DFT results

formula, space group, system, theory, remark, result
RbNbB2O6, "Pmn2_1, #31", p-type transport, HSE06 with spin–orbit coupling, -, absolute Seebeck coefficient S(T = 600 K) at doping level N = 1e+18 cm⁻³ 764 μV/K; absolute Seebeck coefficient S(T = 600 K) at doping level N = 1e+19 cm⁻³ 566 μV/K; absolute Seebeck coefficient S(T = 600 K) at doping level N = 1e+20 cm⁻³ 368 μV/K; absolute Seebeck coefficient S(T = 600 K) at doping level N = 1e+21 cm⁻³ 168 μV/K
HfCu2P2, P-3m1, holes, r2SCAN with spin–orbit coupling, "The undoped crystal's own electrons and holes change the coefficient by 10 μV/K or more up to 10²¹ per cm³ at 300 K, up to 10²¹ at 600 K and up to 10²¹ at 900 K, and the second set's often at heavier doping and lower temperature too. Those values, of which some even have their sign reversed, hang on the overlap, and on giving electrons and holes the same relaxation time. r2SCAN can close a real gap", absolute Seebeck coefficient S(T = 600 K) at doping level N = 1e+18 cm⁻³ -4 μV/K; absolute Seebeck coefficient S(T = 600 K) at doping level N = 1e+19 cm⁻³ -4 μV/K; absolute Seebeck coefficient S(T = 600 K) at doping level N = 1e+20 cm⁻³ -3 μV/K; absolute Seebeck coefficient S(T = 600 K) at doping level N = 1e+21 cm⁻³ 9 μV/K
Li2PtO3, C2/m, electrons, r2SCAN with spin–orbit coupling, -, absolute Seebeck coefficient S(T = 600 K) at doping level N = 1e+18 cm⁻³ -709 μV/K; absolute Seebeck coefficient S(T = 600 K) at doping level N = 1e+19 cm⁻³ -511 μV/K; absolute Seebeck coefficient S(T = 600 K) at doping level N = 1e+20 cm⁻³ -316 μV/K; absolute Seebeck coefficient S(T = 600 K) at doping level N = 1e+21 cm⁻³ -148 μV/K
Mg2SnSiN4, "I-42m, #121", n-type carriers, r2SCAN with spin–orbit coupling, -, absolute Seebeck coefficient S(T = 600 K) at doping level N = 1e+18 cm⁻³ -410 μV/K; absolute Seebeck coefficient S(T = 600 K) at doping level N = 1e+19 cm⁻³ -220 μV/K; absolute Seebeck coefficient S(T = 600 K) at doping level N = 1e+20 cm⁻³ -75 μV/K
CuS2F, "C222_1, #20", n-type carriers, HSE06 with spin–orbit coupling, -, absolute Seebeck coefficient S(T = 600 K) at doping level N = 1e+18 cm⁻³ -3 μV/K; absolute Seebeck coefficient S(T = 600 K) at doping level N = 1e+19 cm⁻³ -4 μV/K; absolute Seebeck coefficient S(T = 600 K) at doping level N = 1e+20 cm⁻³ -5 μV/K; absolute Seebeck coefficient S(T = 600 K) at doping level N = 1e+21 cm⁻³ -20 μV/K
Cd3ZnO4, Cmmm, holes, r2SCAN with spin–orbit coupling, "The undoped crystal's own electrons and holes change the coefficient by 10 μV/K or more up to 10¹⁹ per cm³ at 300 K, up to 10²⁰ at 600 K and up to 10²⁰ at 900 K, and the second set's often at heavier doping and lower temperature too. Those values, of which some even have their sign reversed, hang on the gap, and on giving electrons and holes the same relaxation time. r2SCAN usually makes a gap too narrow. HSE06 gives these bands a gap of 0.92 eV", absolute Seebeck coefficient S(T = 600 K) at doping level N = 1e+18 cm⁻³ -42 μV/K; absolute Seebeck coefficient S(T = 600 K) at doping level N = 1e+19 cm⁻³ 24 μV/K; absolute Seebeck coefficient S(T = 600 K) at doping level N = 1e+20 cm⁻³ 296 μV/K; absolute Seebeck coefficient S(T = 600 K) at doping level N = 1e+21 cm⁻³ 179 μV/K
CaSi7N10, "Pc, #7", n-type carriers, r2SCAN with spin–orbit coupling, -, absolute Seebeck coefficient S(T = 600 K) at doping level N = 1e+18 cm⁻³ -510 μV/K; absolute Seebeck coefficient S(T = 600 K) at doping level N = 1e+19 cm⁻³ -314 μV/K; absolute Seebeck coefficient S(T = 600 K) at doping level N = 1e+20 cm⁻³ -137 μV/K; absolute Seebeck coefficient S(T = 600 K) at doping level N = 1e+21 cm⁻³ -26 μV/K
Ca4P2Te, "I-42d, #122", n-type carriers, r2SCAN with spin–orbit coupling, -, absolute Seebeck coefficient S(T = 600 K) at doping level N = 1e+18 cm⁻³ -784 μV/K; absolute Seebeck coefficient S(T = 600 K) at doping level N = 1e+19 cm⁻³ -586 μV/K; absolute Seebeck coefficient S(T = 600 K) at doping level N = 1e+20 cm⁻³ -389 μV/K; absolute Seebeck coefficient S(T = 600 K) at doping level N = 1e+21 cm⁻³ -198 μV/K
Y6TeO12, "R-3, #148", n-type carriers, r2SCAN with spin–orbit coupling, -, absolute Seebeck coefficient S(T = 600 K) at doping level N = 1e+18 cm⁻³ -573 μV/K; absolute Seebeck coefficient S(T = 600 K) at doping level N = 1e+19 cm⁻³ -376 μV/K; absolute Seebeck coefficient S(T = 600 K) at doping level N = 1e+20 cm⁻³ -190 μV/K; absolute Seebeck coefficient S(T = 600 K) at doping level N = 1e+21 cm⁻³ -61 μV/K
C4H5ON2I, "P-1, #2", p-type transport, r2SCAN with spin–orbit coupling, -, absolute Seebeck coefficient S(T = 600 K) at doping level N = 1e+18 cm⁻³ 717 μV/K; absolute Seebeck coefficient S(T = 600 K) at doping level N = 1e+19 cm⁻³ 518 μV/K; absolute Seebeck coefficient S(T = 600 K) at doping level N = 1e+20 cm⁻³ 321 μV/K; absolute Seebeck coefficient S(T = 600 K) at doping level N = 1e+21 cm⁻³ 129 μV/K
cubic SrHfO3, Pm-3m, electrons, r2SCAN with spin–orbit coupling, -, absolute Seebeck coefficient S(T = 600 K) at doping level N = 1e+18 cm⁻³ -583 μV/K; absolute Seebeck coefficient S(T = 600 K) at doping level N = 1e+19 cm⁻³ -386 μV/K; absolute Seebeck coefficient S(T = 600 K) at doping level N = 1e+20 cm⁻³ -201 μV/K; absolute Seebeck coefficient S(T = 600 K) at doping level N = 1e+21 cm⁻³ -78 μV/K
CaS3O10, P21/c, holes, r2SCAN with spin–orbit coupling, "The holes are so heavy that they may hop rather than move in bands, which the calculation assumes", absolute Seebeck coefficient S(T = 600 K) at doping level N = 1e+18 cm⁻³ 758 μV/K; absolute Seebeck coefficient S(T = 600 K) at doping level N = 1e+19 cm⁻³ 560 μV/K; absolute Seebeck coefficient S(T = 600 K) at doping level N = 1e+20 cm⁻³ 361 μV/K; absolute Seebeck coefficient S(T = 600 K) at doping level N = 1e+21 cm⁻³ 159 μV/K
ZnIr2S4, "Fd-3m, #227", p-type transport, HSE06 with spin–orbit coupling, -, absolute Seebeck coefficient S(T = 600 K) at doping level N = 1e+18 cm⁻³ 802 μV/K; absolute Seebeck coefficient S(T = 600 K) at doping level N = 1e+19 cm⁻³ 604 μV/K; absolute Seebeck coefficient S(T = 600 K) at doping level N = 1e+20 cm⁻³ 405 μV/K; absolute Seebeck coefficient S(T = 600 K) at doping level N = 1e+21 cm⁻³ 205 μV/K
SrSn(PO4)2, "C2/c, #15", p-type transport, HSE06 with spin–orbit coupling, -, absolute Seebeck coefficient S(T = 600 K) at doping level N = 1e+18 cm⁻³ 716 μV/K; absolute Seebeck coefficient S(T = 600 K) at doping level N = 1e+19 cm⁻³ 518 μV/K; absolute Seebeck coefficient S(T = 600 K) at doping level N = 1e+20 cm⁻³ 323 μV/K; absolute Seebeck coefficient S(T = 600 K) at doping level N = 1e+21 cm⁻³ 146 μV/K
Ti3Ni4Sb4, "I-42m, #121", p-type transport, HSE06 with spin–orbit coupling, -, absolute Seebeck coefficient S(T = 600 K) at doping level N = 1e+18 cm⁻³ 684 μV/K; absolute Seebeck coefficient S(T = 600 K) at doping level N = 1e+19 cm⁻³ 496 μV/K; absolute Seebeck coefficient S(T = 600 K) at doping level N = 1e+20 cm⁻³ 304 μV/K; absolute Seebeck coefficient S(T = 600 K) at doping level N = 1e+21 cm⁻³ 145 μV/K
SrCaZnP2, "Cmc2_1, #36", p-type transport, HSE06 with spin–orbit coupling, -, absolute Seebeck coefficient S(T = 600 K) at doping level N = 1e+18 cm⁻³ 524 μV/K; absolute Seebeck coefficient S(T = 600 K) at doping level N = 1e+19 cm⁻³ 328 μV/K; absolute Seebeck coefficient S(T = 600 K) at doping level N = 1e+20 cm⁻³ 153 μV/K; absolute Seebeck coefficient S(T = 600 K) at doping level N = 1e+21 cm⁻³ 57 μV/K
kesterite-type Cu2ZnGeTe4, -, p-type transport, r2SCAN with spin–orbit coupling, "The undoped crystal's own electrons and holes change the coefficient by 10 μV/K or more up to 10²⁰ per cm³ at 300 K, up to 10²⁰ at 600 K and up to 10²⁰ at 900 K, and the second set's often at heavier doping and lower temperature too. Those values, of which some even have their sign reversed, hang on the overlap, and on giving electrons and holes the same relaxation time. r2SCAN can close a real gap. HSE06 gives these bands a gap of 0.37 eV", absolute Seebeck coefficient S(T = 600 K) at doping level N = 1e+18 cm⁻³ -13 μV/K; absolute Seebeck coefficient S(T = 600 K) at doping level N = 1e+19 cm⁻³ -1 μV/K; absolute Seebeck coefficient S(T = 600 K) at doping level N = 1e+20 cm⁻³ 87 μV/K; absolute Seebeck coefficient S(T = 600 K) at doping level N = 1e+21 cm⁻³ 65 μV/K
BaInAlF6, "P3m1, #156", p-type transport, HSE06 with spin–orbit coupling, -, absolute Seebeck coefficient S(T = 600 K) at doping level N = 1e+18 cm⁻³ 773 μV/K; absolute Seebeck coefficient S(T = 600 K) at doping level N = 1e+19 cm⁻³ 575 μV/K; absolute Seebeck coefficient S(T = 600 K) at doping level N = 1e+20 cm⁻³ 378 μV/K; absolute Seebeck coefficient S(T = 600 K) at doping level N = 1e+21 cm⁻³ 187 μV/K
BaAgAlF6, "P312, #149", p-type transport, HSE06 with spin–orbit coupling, "The holes are so heavy that they may hop rather than move in bands, which the calculation assumes", absolute Seebeck coefficient S(T = 600 K) at doping level N = 1e+18 cm⁻³ 856 μV/K; absolute Seebeck coefficient S(T = 600 K) at doping level N = 1e+19 cm⁻³ 657 μV/K; absolute Seebeck coefficient S(T = 600 K) at doping level N = 1e+20 cm⁻³ 458 μV/K; absolute Seebeck coefficient S(T = 600 K) at doping level N = 1e+21 cm⁻³ 259 μV/K
Ba(SCN)Cl, "P2_1/m, #11", p-type transport, HSE06 with spin–orbit coupling, -, absolute Seebeck coefficient S(T = 600 K) at doping level N = 1e+18 cm⁻³ 766 μV/K; absolute Seebeck coefficient S(T = 600 K) at doping level N = 1e+19 cm⁻³ 568 μV/K; absolute Seebeck coefficient S(T = 600 K) at doping level N = 1e+20 cm⁻³ 371 μV/K; absolute Seebeck coefficient S(T = 600 K) at doping level N = 1e+21 cm⁻³ 187 μV/K
SnO (tin monoxide), "Pca2_1, #29", p-type transport, HSE06 with spin–orbit coupling, -, absolute Seebeck coefficient S(T = 600 K) at doping level N = 1e+18 cm⁻³ 620 μV/K; absolute Seebeck coefficient S(T = 600 K) at doping level N = 1e+19 cm⁻³ 422 μV/K; absolute Seebeck coefficient S(T = 600 K) at doping level N = 1e+20 cm⁻³ 230 μV/K; absolute Seebeck coefficient S(T = 600 K) at doping level N = 1e+21 cm⁻³ 74 μV/K
HgZnSe2, "Pmn2_1, #31", n-type carriers, r2SCAN with spin–orbit coupling, "The undoped crystal's own electrons and holes change the coefficient by 10 μV/K or more up to 10¹⁸ per cm³ at 600 K and up to 10¹⁸ at 900 K, and the second set's often at heavier doping and lower temperature too. Those values hang on the gap, and on giving electrons and holes the same relaxation time. r2SCAN usually makes a gap too narrow. HSE06 gives these bands a gap of 0.81 eV", absolute Seebeck coefficient S(T = 600 K) at doping level N = 1e+18 cm⁻³ -220 μV/K; absolute Seebeck coefficient S(T = 600 K) at doping level N = 1e+19 cm⁻³ -94 μV/K
Ag2SeF6, "C2/m, #12", n-type carriers, r2SCAN with spin–orbit coupling, -, absolute Seebeck coefficient S(T = 600 K) at doping level N = 1e+18 cm⁻³ -706 μV/K; absolute Seebeck coefficient S(T = 600 K) at doping level N = 1e+19 cm⁻³ -508 μV/K; absolute Seebeck coefficient S(T = 600 K) at doping level N = 1e+20 cm⁻³ -318 μV/K; absolute Seebeck coefficient S(T = 600 K) at doping level N = 1e+21 cm⁻³ -158 μV/K
Rb3TiF7, "P4/mbm, #127", n-type carriers, r2SCAN with spin–orbit coupling, "The electrons are so heavy that they may hop rather than move in bands, which the calculation assumes", absolute Seebeck coefficient S(T = 600 K) at doping level N = 1e+18 cm⁻³ -886 μV/K; absolute Seebeck coefficient S(T = 600 K) at doping level N = 1e+19 cm⁻³ -687 μV/K; absolute Seebeck coefficient S(T = 600 K) at doping level N = 1e+20 cm⁻³ -489 μV/K; absolute Seebeck coefficient S(T = 600 K) at doping level N = 1e+21 cm⁻³ -289 μV/K